First-principles data

Formula & Space group & Case & Theory & Remark & ΔE$_{sub}$ [eV] \\
\hline
barium osmium bismuth oxide (Ba$_2$OsBiO$_6$) & R-3 & Cl replacing O, substitution level 1/18 & HSE & not the ground state & 1.9 \\
CdHg6Te7 & Cm & Se substituting for Te (site 6 of 7), 1 in 21 & PET-OMat-S (machine-learned potential) & - & 0.0 \\
wurtz-stannite CdCu$_2$SiSe$_4$ & - & Te replacing Cu, substitution level 1/8 & r²SCAN+D3(BJ) & doubtful: it includes the strain energy of another functional's geometry & 2.3 \\
hafnium nickel silicide (HfNi$_2$Si$_2$) & I4/mmm & Sn replacing Si, substitution level 1/10 & GGA-PBEsol & - & 2.1 \\
Cd3ZnSe2Te2 & Pm & Al substituting for Cd (site 2 of 3), 1 in 12 & DFT-LDA & doubtful: it includes the strain energy of another functional's geometry & 0.5 \\
GaIn$_2$PAs$_2$ & Pm & Ge replacing As (site 4 of 4), substitution level 1/8 & vdW-DF2 & doubtful: it includes the strain energy of another functional's geometry & 0.9 \\
TaNb$_2$MoCo$_8$ intermetallic & P-4m2 & Zr replacing Nb, substitution level 1/4 & GGA-PBEsol & - & -0.3 \\
A15 Nb3Sn & Pm-3n & V substituting for Sn, 1 in 8 & GGA-PBEsol & - & 0.6 \\
yttrium scandium indium nitride (YSc$_4$InN$_6$) & P3m1 & Ti replacing Sc (site 3 of 4), substitution level 1/12 & HSE & - & 0.8 \\
TaIr2Cu & I4/mmm & Pd substituting for Ir, 1 in 16 & r²SCAN+D3(BJ)-ATM & - & 0.0 \\
calcium yttrium gold germanide (CaYAuGe) & F-43m & Si replacing Ge, substitution level 1/8 & GGA-PBEsol & - & 0.4 \\
TeO$_3$ & P6$_3$22 & vanadium replacing Te, substitution level 1/12 & r²SCAN & - & -3.1 \\
ScSbO$_4$ & C2/c & N replacing O (next to 2 Sb and 1 Sc), substitution level 1/16 & HSE & - & 4.9 \\
ZnCu$_2$SiS$_2$Te$_2$ & C2 & Sb replacing Te, substitution level 1/8 & r²SCAN+D4 & - & 1.0 \\
AlTa$_3$C$_2$ MAX phase & - & Li replacing Al, substitution level 1/8 & r²SCAN+SOC & doubtful: it includes the strain energy of another functional's geometry & 1.5 \\
ordered Mg$_{0.2}$Hg$_{0.8}$Te & Cm & Ga replacing Hg (site 3 of 4), substitution level 1/12 & GGA-PBEsol & doubtful & 0.1 \\
Mo2STe3 & P-6m2 & Fe substituting for Mo (site 1 of 3), 1 in 12 & r²SCAN+rVV10 & - & 2.5 \\
YC3O6H3 & R3m & Br substituting for O (2-fold site), 1 in 12 & r²SCAN & - & 5.1 \\
α-Bi$_2$Se$_3$ & - & Ta replacing Bi, substitution level 1/14 & rVV10 & doubtful & 0.4 \\
Nb$_3$Rh intermetallic & P4/mmm & Ti replacing Nb (next to 8 Nb), substitution level 1/24 & r²SCAN+SOC & doubtful: it includes the strain energy of another functional's geometry & 0.1 \\
In6P5As & Pm & Sn substituting for As, 1 in 4 & r²SCAN+SOC & doubtful: it includes the strain energy of another functional's geometry & 1.9 \\
Mg2CuInSe4 & Cm & Zn substituting for In, 1 in 6 & MACE-MPA-0 (machine-learned potential) & - & -0.1 \\
ordered Ge$_{0.2}$Si$_{0.8}$ & I4$_1$/a & As replacing Ge, substitution level 1/8 & OFR2 & doubtful: it includes the strain energy of another functional's geometry & 0.5 \\
ordered In$_{0.6}$Ga$_{0.4}$N & Cm & S replacing N (site 2 of 5), substitution level 1/15 & DFT-LDA & doubtful: it includes the strain energy of another functional's geometry & 0.9 \\
HfNiAl5 & P4/mmm & Zr substituting for Hf, 1 in 4 & r²SCAN-L & doubtful: it includes the strain energy of another functional's geometry & -0.4 \\
monoclinic In$_2$Ge$_2$O$_7$ & - & Li replacing In, substitution level 1/6 & HSE & - & 4.7 \\
Ni$_3$Fe intermetallic & P6$_3$/mmc & Mn replacing Fe, substitution level 1/6 & GGA-PBEsol & - & 0.0 \\
Sr$_2$Pt$_4$Zn$_3$Ga intermetallic & C222 & Mn replacing Pt (site 1 of 3), substitution level 1/12 & PET-OMat-S (machine-learned potential) & - & 1.7 \\
yttrium rhodium platinum silicide (YRhPtSi$_2$) & Cmme & Lu replacing Y, substitution level 1/6 & HSE & doubtful: it includes the strain energy of another functional's geometry & 0.3 \\
Y$_2$Ir$_3$Rh intermetallic & R-3m & Ru replacing Rh, substitution level 1/4 & HSE & doubtful: it includes the strain energy of another functional's geometry & 0.8 \\
bismuth selenide (Bi$_{10}$Se$_3$) & R-3m & Te replacing Se (3-fold site), substitution level 1/12 & vdW-DF2 & doubtful: it includes the strain energy of another functional's geometry & 0.2 \\
Al$_2$In$_6$N$_5$P$_3$ & P1 & Ge replacing Al (next to 1 N), substitution level 1/4 & GGA-PBEsol & doubtful: it relaxed to a cell whose proportions differ from the given one's by over 8% & 1.7 \\